Calculated properties

Q: What does B3LYP-D4/C-PCM give for the fourth intermediate in the aqueous cleavage of the Si-N bond of Si(NH2)2(OH)-NHSiH3 (a cluster model of silicon nitride) by OH⁻ (4 further explicit waters, etchant at 1 mol/L, associative path; at this point: adduct)?
A: The internuclear distance of the scissile Si–N bond to the leaving group is 2.032 Å.